DFT results

rev-vdW-DF2 run on TiMoSe4 in P-6m2, +2.25% shear strain between [0001] and [11-20] (remark: doubtful) finished: density of states within about 0.2 eV of the Fermi energy = 0.223 states/eV per atom
r2SCAN run on trigonal W₂SnS₆ in P3m1, #156 finished: density of states within about 0.2 eV of the Fermi energy = 0.037 states/eV per atom
PBEsol run on tetragonal RhAuCd₄ in I422, #97 (remark: doubtful: the k-mesh, or the interpolation on it, may be too coarse) finished: density of states within about 0.2 eV of the Fermi energy = 0.222 states/eV per atom
vdW-DF-cx run on TiCoIrAl in P4mm finished: density of states within about 0.2 eV of the Fermi energy = 0.837 states/eV per atom, average Fermi velocity = 2.331 10⁵ m/s, near-EF spin polarization = 0.13 %, max. atomic spin moment ms = 0.360 μ_B
MS2 run on trigonal GaAlCO in P3m1, #156 (remark: doubtful: the average over energy may be far from the value at the Fermi level itself, and can even change the other way) finished: density of states within about 0.2 eV of the Fermi energy = 0.103 states/eV per atom
PBEsol run on trigonal InBP₂ in P-3m1, #164, cell parameters taken from ScBP₂ finished: density of states within about 0.2 eV of the Fermi energy = 0.350 states/eV per atom
LDA run on orthorhombic PbNi₂O₃ in Cmmm, #65, at p = 2 GPa finished: density of states within about 0.2 eV of the Fermi energy = 0.663 states/eV per atom, near-EF spin polarization = -22.04 %, max. atomic spin moment ms = 0.173 μ_B
vdW-DF-cx run on orthorhombic TaRuCuCo in Pmmm, #47, at p = 7.5 GPa finished: density of states within about 0.2 eV of the Fermi energy = 0.937 states/eV per atom, average Fermi velocity = 2.366 10⁵ m/s, near-EF spin polarization = -21.83 %, max. atomic spin moment ms = 0.213 μ_B
LDA run on orthorhombic TiW₂CN₂ in Amm2, #38 (remark: doubtful) finished: density of states within about 0.2 eV of the Fermi energy = 0.070 states/eV per atom
LDA run on NiAs-type platinum monobismuthide finished: density of states within about 0.2 eV of the Fermi energy = 0.464 states/eV per atom, average Fermi velocity = 8.983 10⁵ m/s
PBEsol run on bcc titanium finished: density of states within about 0.2 eV of the Fermi energy = 2.144 states/eV per atom, average Fermi velocity = 3.124 10⁵ m/s
LDA run on hexagonal TaMoS₂Se₂ in P-6m2, #187, -1.5% (0001) biaxial strain (remark: doubtful: the average over energy may be far from the value at the Fermi level itself, and can even change the other way) finished: density of states within about 0.2 eV of the Fermi energy = 0.516 states/eV per atom
LDA (VWN) run on orthorhombic MoFe₂B₄ in Immm, #71, ε_[001] = -1.5%, uniaxial finished: density of states within about 0.2 eV of the Fermi energy = 0.553 states/eV per atom, near-EF spin polarization = -54.50 %, max. atomic spin moment ms = 0.634 μ_B
PBE run on TiVO4 in Cmmm, -1% uniaxial strain along [001] finished: density of states within about 0.2 eV of the Fermi energy = 0.455 states/eV per atom, near-EF spin polarization = 99.13 %, max. atomic spin moment ms = 0.766 μ_B, strain-induced change in total energy = 1.230 meV per atom, uniaxial stress (tension positive) = -3.894 GPa
PBE run on CsCl-type TiRu, uniaxially strained by +3% along [001], zero transverse strain finished: density of states within about 0.2 eV of the Fermi energy = 0.277 states/eV per atom, average Fermi velocity = 6.054 10⁵ m/s, strain-induced change in total energy = 13.94 meV per atom, uniaxial stress (tension positive) = 10.76 GPa
r2SCAN+rVV10 run on trigonal WZrSSe₃ in P3m1, #156, cell parameters taken from WMoSSe₃ finished: density of states within about 0.2 eV of the Fermi energy = 0.313 states/eV per atom